PBEsol ΔSCF on r²SCAN+rVV10 geometries predicts that a surface Hf atom (bonded to 6 O, and to O of the adsorbate; 1.9 Å below the adsorbate-free surface's top heavy atom; one of 4 alike) beside intact adsorbed Cr(CO)6 on HfO2(-111) (monoclinic, hydroxylated, 2.3 terminal OH nm⁻² + 2.3 bridging OH nm⁻²) (coverage 0.76 × 10¹⁴ cm⁻²) (remark: its lab check passed, but had no case like this; a bond of the surface opens; less sure, as electrons probably drifted into a level that the hole pulls down; less sure for a transition metal in a compound) has a XPS chemical shift of Hf 4f7/2 from the substrate component of 0.09 eV.